Task: estimate the PBE result for the silver copper antimonide AgCu₅Sb₂ in Amm2.
Answer: near-Fermi-level density of states (DOS, window half-width ≈ 0.2 eV) 0.252 states/eV per atom

Q: What does r2SCAN give for TaNbP2 in P3m1 (remark: doubtful)?
A: The near-Fermi-level density of states (DOS, window half-width ≈ 0.2 eV) is 0.423 states/eV per atom.